{"compound": "4H-SiC", "space_group": "P63mc", "system": "Al on Si's site next to interstitial H, 4H polytype, charge -1, spin 1/2, on the quasi-cubic site of Si, about Cs symmetry, nucleus: C with 3 Si at 1.85 to 1.87 Å, 1 Al at 1.99 Å and 1 H at 2.06 Å, 2.06 Å from the atom with the most spin, mean of 2 alike", "method": "PBEsol on HSE06 geometries", "remark": "this charge is never the stable one", "carbon-13 contact hyperfine coupling [MHz]": 31.3, "anisotropic ¹³C HFC A_aniso (A∥ = A_iso + 2A_aniso) [MHz]": 5.22, "net unpaired spin inside the atomic Voronoi polyhedron [electrons]": 0.053}
{"compound": "cubic diamond (carbon)", "system": "Al substitutional, charge +1, spin 1, about C3v symmetry, nucleus: C with 4 C at 1.50 to 1.56 Å, 1.5 Å from the atom with the most spin, mean of 6 alike", "method": "PBEsol on HSE06 geometries", "remark": "probably depends on the cell's size", "carbon-13 contact hyperfine coupling [MHz]": -2.06, "anisotropic ¹³C HFC A_aniso (A∥ = A_iso + 2A_aniso) [MHz]": 1.43, "net unpaired spin inside the atomic Voronoi polyhedron [electrons]": 0.023}